First-principles data

## Ba3Nb4O12 [No. 123]
a learned potential, harmonic, on a structure that the potential relaxed and DFT didn't results
minimum optical mode frequency at Γ from a machine-learning force field (MLFF, imaginary modes negative): -102 cm⁻¹
highest Γ-point phonon frequency without LO-TO splitting (machine-learning potential): 727 cm⁻¹
lowest vibrational wavenumber among modes that double the unit cell (machine-learned force field, negative when imaginary): 26 cm⁻¹
frequency of the most unstable phonon mode with a machine-learned interatomic potential (negative, or 0 if all modes are stable): -102 cm⁻¹
highest phonon frequency from a machine-learned interatomic potential: 828 cm⁻¹